{"formula": "triclinic Co2Pt3NiCuAu", "sg": "No. 2", "xc": "HSE12", "remark": "doubtful: it includes the strain energy of another functional's geometry", "excess enthalpy over a mechanical mixture of C2/m Co2Pt3NiCu2 and C2/m Co2Pt3NiAu2 [meV/atom]": -3.551}